Task: estimate the r2SCAN meta-GGA result for a Ga atom (neighbours O at 1.81, 1.82 and 1.87 Å; nearest metal Ga at 2.80 Å; 1.83 Å from the defect) with the most spin in its sphere at an O vacancy with one H 2.5 Å away (charge 0; as H on metal; the missing O was bonded to 2 Ga and 1 Zn; the metals nearest to the vacant site are Ga at 1.7 Å, Ga at 1.8 Å, Zn at 2.4 Å, Ga at 2.9 Å and Ga at 3.1 Å) in amorphous GaZnO_x (Ga/Zn = 5/1) (remark: not checked against measurements; a learned potential made the glass; this method's Ga and In couplings were 30 to 70% too small in two measured radicals; the isotropic part lacks core polarization; this form is never the stable one in HSE06).
Answer: ⁶⁹Ga isotropic hyperfine coupling constant 1127 MHz, ⁶⁹Ga hyperfine tensor principal component with the smallest absolute value 1056 MHz, ⁶⁹Ga hyperfine coupling Ayy (intermediate-magnitude principal value) 1057 MHz and principal ⁶⁹Ga hyperfine coupling constant of largest magnitude 1267 MHz

Task: estimate the HSE06 on r2SCAN geometries result for a Ga atom (neighbours O at 1.84 and 1.92 Å; H at 1.63 Å; nearest metal In at 2.88 Å; 1.63 Å from the defect) with the most spin in its sphere at an O vacancy holding one H (charge 0; as H on metal; the missing O was bonded to 3 In and 1 Ga; nearest metals Ga at 1.7 Å, In at 2.2 Å, In at 2.7 Å, In at 2.8 Å and Ga at 3.5 Å) in amorphous InGaO_x (In/Ga = 1/1) (remark: not checked against measurements; a learned potential made the glass; this method's Ga and In couplings were 30 to 70% too small in two measured radicals; the isotropic part lacks core polarization; this form is never the stable one in HSE06).
Answer: ⁶⁹Ga isotropic hyperfine coupling constant 2201 MHz, ⁶⁹Ga hyperfine tensor principal component with the smallest absolute value 2120 MHz, ⁶⁹Ga hyperfine coupling Ayy (intermediate-magnitude principal value) 2127 MHz and principal ⁶⁹Ga hyperfine coupling constant of largest magnitude 2358 MHz

Task: estimate the LAK on r2SCAN geometries result for a Ga atom (neighbours O at 1.84, 1.94, 2.00 and 2.06 Å; H at 1.57 Å; nearest metal Ga at 2.92 Å; 1.57 Å from the defect) at an O vacancy with one H 2.3 Å away (charge 0; as H on metal; the missing O was bonded to 1 In and 2 Ga; the metals nearest to the vacant site are Ga at 1.7 Å, Ga at 2.0 Å, In at 2.2 Å, Zn at 3.1 Å and Ga at 3.2 Å) in amorphous mixed oxide of indium, gallium and zinc in the atomic proportions 1:4:1 (remark: not checked against measurements; a learned potential made the glass; the isotropic part lacks core polarization; this form is never the stable one in HSE06).
Answer: ⁶⁹Ga isotropic hyperfine coupling constant -120 MHz, ⁶⁹Ga hyperfine tensor principal component with the smallest absolute value -102 MHz, ⁶⁹Ga hyperfine coupling Ayy (intermediate-magnitude principal value) -128 MHz and principal ⁶⁹Ga hyperfine coupling constant of largest magnitude -129 MHz

Q: What does HSE06 on r2SCAN geometries give for a Ga atom (neighbours O at 1.77, 1.87, 1.88 and 1.89 Å; nearest metal Ga at 2.79 Å; 7.16 Å from the defect) at an O vacancy holding one H (charge 0; as H on metal; the missing O was bonded to 3 Ga; nearest metals Ga at 2.0 Å, Ga at 2.1 Å, Ga at 2.1 Å, Ga at 3.0 Å and Ga at 3.2 Å) in amorphous Ga2O3 (remark: not checked against measurements; a learned potential made the glass; this method's Ga and In couplings were 30 to 70% too small in two measured radicals; the isotropic part lacks core polarization; this form is never the stable one in HSE06)?
A: The ⁶⁹Ga isotropic hyperfine coupling constant is 36.5 MHz, the ⁶⁹Ga hyperfine tensor principal component with the smallest absolute value is 34.8 MHz, the ⁶⁹Ga hyperfine coupling Ayy (intermediate-magnitude principal value) is 35.1 MHz and the principal ⁶⁹Ga hyperfine coupling constant of largest magnitude is 39.5 MHz.

Q: What does r2SCAN meta-GGA give for the metal with the most spin at an O vacancy (charge +1) in amorphous mixed oxide of indium, gallium and zinc in the atomic proportions 2:3:1 (remark: not checked against measurements; a learned potential made the glass; this method's Ga and In couplings were 30 to 70% too small in two measured radicals; the isotropic part lacks core polarization; such forms are almost never the stable ones; some sites may ionize in a larger cell)?
A: The maximum Fermi contact coupling A_iso of ⁶⁹Ga over the 18 sites where that is Ga is 2655 MHz and the 1σ scatter of the ⁶⁹Ga Fermi contact term A_iso across 18 sites where that is Ga is 616 MHz.